Crystal	Symmetry	Functional	Remark	Magnetic moment per atom [Bohr magnetons per atom]
HgCd₃In₈Se₁₆	P4̄m2	r2SCAN+rVV10	-	0.00
BaCaY₂F₁₀	Cc	r2SCAN+rVV10	-	0.00
MgAu2I4	P2/m	DFT (r2SCAN)	-	0.00
K₂SiO₃	Cmcm	DFT (r2SCAN)	-	0.00
Hf₄Ta₃Pb₂C₆	P3̄m1	DFT (r2SCAN)	-	0.00
CuZnGeO₄	Imma	hybrid DFT (HSE06)	the magnetic order is undecided	0.14
BaSrAs2	P-62m	DFT (r2SCAN)	-	0.00
Zr2Sn	Pnma	DFT (r2SCAN)	-	0.28